{"formula": "Ti5C2N3", "sg": "I4/mmm", "case": "W substituting for Ti (next to 1 C and 5 N), 20% W", "xc": "LAK", "mean density of states in a window of roughly ±0.4 eV centred on E_F [states/eV per atom]": 0.396}
{"formula": "MnS2", "sg": "Pa-3", "xc": "PBE", "mean density of states in a window of roughly ±0.4 eV centred on E_F [states/eV per atom]": 0.530, "spin polarisation of the electronic states near the Fermi level [%]": -94.57, "maximum site-projected spin moment [μB]": 1.076, "experiment": "MnS2 (pyrite, Pa-3): ordered moment 5 μB (for Mn)"}